Simulation summary

SrLa2InN [P4/mmm] / r2SCAN+rVV10 / C11: 121 GPa / C12: 45.4 GPa / C13: 30.7 GPa / C33: 107 GPa / C44: 40.7 GPa / C66: 46.3 GPa
CoAlSi [F-43m] / r2SCAN / C11: 234 GPa / C12: 122 GPa / C44: 65.4 GPa
TaNiAu [C2/m] / r2SCAN / C46: -22.1 GPa
ScCoZn [Imma] / r2SCAN / C11: 179 GPa / C12: 68.0 GPa / C13: 93.9 GPa / C22: 232 GPa / C23: 56.9 GPa / C33: 155 GPa
V6IrPd [Pm-3] / r2SCAN / C11: 426 GPa / C12: 137 GPa / C44: 88.3 GPa
BiFeF6 [R-3] / r2SCAN+U / C11: 33.0 GPa / C12: -9.0 GPa / C13: 15.9 GPa / C33: 57.4 GPa / C44: 35.1 GPa / C14: -16.2 GPa
LaZn5Al7 [Imm2] / r2SCAN / C44: 24.2 GPa / C55: 30.8 GPa / C66: 33.4 GPa
La2Ag2Ti3O10 [I4/mmm] / r2SCAN (remark: elastically unstable) / C11: 287 GPa / C12: 82.7 GPa / C13: 103 GPa / C33: 154 GPa / C44: -5.7 GPa / C66: 88.0 GPa